First-principles data

Ca2Pd3Sb4 (space group #139), r2SCAN-relaxed structure / LAK + Boltzmann transport with a constant mean free path (remark: the same calculation in r2SCAN missed its lab check; a component's sign depends on the scattering that is assumed; may not be converged; so anisotropic that a polycrystal's value can lie far from the mean) / ordinary weak-field Hall coefficient at 295 K (negative if electron-like) (field along a): 1.51 ×10⁻¹⁰ m³/C / ordinary weak-field Hall coefficient at 295 K (negative if electron-like) (field along c): -0.470 ×10⁻¹⁰ m³/C / ordinary weak-field Hall coefficient at 295 K (negative if electron-like) (averaged over directions): 0.848 ×10⁻¹⁰ m³/C
In-Ga-Zn oxide (amorphous, 1:2:1 metal atomic ratio), O atom (bonded to 1 In and 2 Ga; 3.87 Å from the defect) at interstitial H (charge +1; as a hydroxyl; nearest metals Zn at 2.4 Å, In at 2.6 Å, In at 2.6 Å, Ga at 2.9 Å and Ga at 3.0 Å) / LAK on r2SCAN geometries (remark: such values missed their lab check; a learned potential made the glass) / quadrupole coupling C_Q of ¹⁷O: 4.93 MHz
slab model of the monoclinic HfO2 (010) surface (P21/c, free-standing, 4 cation layers), without adsorbed species / r2SCAN+rVV10 (remark: not checked against measurements; it may have no barrier to the lower form; only metastable) / mean bond length of O bound to 2 cations (at the surface): 2.00 Å / mean Bader charge of O bound to 2 cations (at the surface): -1.26 e / mean bond length of O bound to 3 cations (at the surface): 2.13 Å / mean Bader charge of O bound to 3 cations (at the surface): -1.31 e / mean bond length of O bound to 4 cations (at the surface): 2.22 Å / mean Bader charge of O bound to 4 cations (at the surface): -1.35 e
CH2 on Ni(111) / rev-vdW-DF2 (remark: this method missed its lab check) / formation energy (against CH4(g) and H2(g)): 0.83 eV
gaseous CClBr, name: bromochloromethylene / r2SCAN-D4//ωB97X-D3(BJ) (remark: this method's mean absolute error is over its lab check's limit) / vertical ionization energy: 9.51 eV
GaAs (space group #216), slip by 1/2[1-10] on (111), shuffle-type slip, interplanar direction compressed by 3%, energy counted with the work against the fixed normal stress / r²SCAN (remark: not checked against measurements) / unstable stacking fault energy (also relaxed sideways): 1231 mJ/m² / fraction of the slip at the energy's maximum (also relaxed sideways): 0.5
(In, Ta)-codoped t-HfO2 (P42/nmc) with dopants on 3.12% and 3.12% of cation sites, respectively, stress-free, Hf30InTaO64 SQS supercell, one configuration / r²SCAN (remark: the same calculation in r2SCAN+rVV10 missed its lab check; the tetragonal cell has distorted in this method) / energy relative to the polar Pca21 phase: 74.9 meV per formula unit
substrate-free 1L 2H-WSe2 with one Li adatom / rev-vdW-DF2 (remark: depends on the cell's size; a carrier spreads over the cell; not checked against measurements) / binding energy of the free neutral atom to the sheet (positive if bound): 1.19 eV
otherwise H-passivated Si(001)-(2×1) surface, band of the antisymmetric deformation of SiH3 bonded to Ge (2 modes per cell) at the reacting site after the step SiH3CH3(g) → SiH3* + CH3* (at neighbouring atoms of two dimers in one row (bare Ge and bare Ge)), 2.4 nm² per periodic cell / GGA-PBEsol (remark: not checked against measurements; the product may have lower forms; rough, from few k-points) / infrared intensity (per cell, summed over both in-plane directions): 120 km/mol
non-crystalline SiO2 with 4.1 surface OH groups per square nanometer, reaction O-[C2H6ClSi]* + Hf(NMe2)4 → O-Hf(NMe2)3* + [C2H6ClSi]NMe2 (Hf(NMe2)4 = tetrakis(dimethylamido)hafnium) at a full inhibitor layer of dichlorodimethylsilane (bound by SiMe2Cl2 + H* → SiC2H6Cl* + HCl; 2.8 per nm²), less one molecule per cell,, A = 1.45 nm², P = 10 Pa / transition-state theory on HSE06-D3(BJ)//r2SCAN+rVV10 (remark: not checked against measurements; from a constrained structure, not a true saddle; one patch of a glass that a learned potential made; the slab has a lower form; the true top may be higher; with estimated vibrations) / log10 of the net rate per site in s⁻¹, ignoring competing reactions (150 °C): -7.2 / log10 of the net rate per site in s⁻¹, ignoring competing reactions (250 °C): -6.9 / log10 of the net rate per site in s⁻¹, ignoring competing reactions (350 °C): -6.6
hexagonal La2O3 (space group #164), lanthanum vacancy (V_{La}), μ_tot(q = -2) = 1 μB, μ_tot(q = -3) = 0 μB / DD-r2SCAN + one-dimensional multiphonon theory with HSE06 coupling (remark: one charge is never the lowest (negative U); the host also self-traps holes; from an extrapolated curve; near or past the s-wave limit, so it only shows fast capture; such values missed their lab check badly, and real capture can be far faster) / direct multiphonon capture cross-section at 300 K (hole capture at charge -3): 1.4e-13 cm²
CoSi2 (space group #225), fluorite lattice, stretched by the same strain in all directions in the (100) plane, thickness free to change / RPBE / mean in-plane true stress (at 0.8% biaxial strain): 1.53 GPa / mean in-plane true stress (at 2% biaxial strain): 3.88 GPa / mean in-plane true stress (at 4% biaxial strain): 7.85 GPa / mean in-plane true stress (at 6% biaxial strain): 11.7 GPa / mean in-plane true stress (at 8% biaxial strain): 15.2 GPa / mean in-plane true stress (at 10% biaxial strain): 18.3 GPa
gas-phase reaction Mg(OtBu)2 → Mg(OH)(OtBu) + Me2C=CH2 / PBE0-D3(BJ) (remark: not checked against measurements) / reaction enthalpy at 298 K: 65.0 kJ/mol / reaction entropy at 298 K and 1 bar: 186 J/(mol K)
2H-WS2 (space group P63/mmc), C on S's site next to a vacancy of W, 2H polytype, at the measured lattice, charge -2, atom: S with 1 C at 1.79 Å and 2 W at 2.42 to 2.43 Å, 1.8 Å from the defect / PBEsol ΔSCF on r2SCAN geometries (remark: such values missed their lab check, which had only other elements) / core-level S 2p binding-energy shift (relative to the perfect crystal): -0.17 eV
Y-doped wurtzite GaN with Y on 50% of cation sites, zero stress, single Ga24Y24N48 SQS, homogeneous polarization switching via the nonpolar h-BN-like phase / LDA (remark: not checked against measurements) / switching barrier: 126.7 meV per formula unit / energy of the reversed state relative to the start, with the dopants left in place: 7.8 meV per formula unit
sinoite (Si2N2O), magnesium diffusing interstitially, path: the lowest for long-range travel along one line, charge +2 / r²SCAN (remark: not checked against measurements) / lowest principal value of the saddle's elastic dipole less the ground state's orientation average (positive if it expands the crystal): 2.1 eV / middle principal value of the saddle's elastic dipole less the ground state's orientation average (positive if it expands the crystal): 7.5 eV / highest principal value of the saddle's elastic dipole less the ground state's orientation average (positive if it expands the crystal): 13.9 eV
gaseous Hf(NHtBu)(OMe)3 / PBE0-D3(BJ) / dipole moment: 0.12 D / HOMO energy: -6.25 eV / calculated HOMO-LUMO gap: 5.95 eV / zero-point energy: 685.3 kJ/mol / standard entropy at 298 K: 616 J/(mol K) / harmonic wavenumber of the strongest infrared band: 1225 cm-1
α-Al2O3, hydrogen at an interstitial site adjacent to fluorine incorporated on the oxygen sublattice (H_{i}–F_{O}), charge -2, C1 symmetry, local vibrational mode: the highest of 3, an asymmetric Al-H-Al stretch / RPBE at r2SCAN's lattice (remark: rough, as the stretch pulls hard on its neighbours) / harmonic wavenumber (80-site cell, one k-point): 2404 cm-1
an isolated pair of neutral V and Lu atoms, lowest electronic state found, head-on collision, by centre-of-mass energy / scalar-relativistic Hartree-Fock (remark: not checked against measurements) / distance of closest approach (at 3000 eV): 0.443 Å
gas-phase reaction Fe(acac)2 → Fe(acac) + acac, acac: acetylacetonato / ωB97M(2)//PBE0-D3(BJ) (remark: not checked against measurements; a ground state's spin is unsure) / bond dissociation enthalpy at 298 K: 476.2 kJ/mol
fcc Cu(111) / Al3-terminated C15 Al2Ca(111) junction, bottom-to-top order, 19:4 surface-cell match, maximum strain 1.2%, 23° twist between close-packed rows of successive crystals / PBEsol + Landauer transport (remark: the same calculation in r2SCAN missed its lab check on sharp joins of pure metals; an idealized interface; a layer is distorted or partly rebuilt) / specific resistance: 0.907 fΩ m² / mean electron reflection probability (incident from the lower Cu): 58.0 % / mean electron reflection probability (incident from the upper Al2Ca): 26.4 % / Landauer conductance per area: 0.4655 ×10¹⁵ S/m²
CH3C(C)C(CH)CH3* + O* → CH3C(C)C(C)CH3* + OH* on Ru(10-11) / harmonic transition-state theory on r2SCAN+rVV10//rev-vdW-DF2 (remark: the same calculation in rev-vdW-DF2 missed its lab check on barriers) / log10 of the forward rate constant in s⁻¹ (200 °C, per site at unit coverages): -0.9 / log10 of the forward rate constant in s⁻¹ (300 °C, per site at unit coverages): 1.6 / log10 of the forward rate constant in s⁻¹ (400 °C, per site at unit coverages): 3.3 / log10 of the backward rate constant in s⁻¹ (300 °C, per site at unit coverages): 1.2
an isolated pair of neutral Mg and Ga atoms, lowest electronic state found, spin-unrestricted / scalar-relativistic Hartree-Fock (remark: unlike r2SCAN's) / net number of unpaired spins (0.25 Å apart): 3 / net number of unpaired spins (0.7 Å apart): 3 / net number of unpaired spins (2 Å apart): 3
Se monovacancy in a freestanding 1T-phase HfSe2 monolayer / HSE06 (remark: a carrier spreads over the cell; such sites, shapes and spins missed their lab check) / net spin moment (charge +1): 1 μB